DFT results

r2SCAN+rVV10 predicts that RuCp2 adsorbed on bare 4H-SiC(11-20) (molecular adsorbate, areal density 0.93 nm⁻²) (remark: partly dissociated, with a bond stretched by over 18%) has a largest Δd(C-H) on adsorption of 0.025 Å.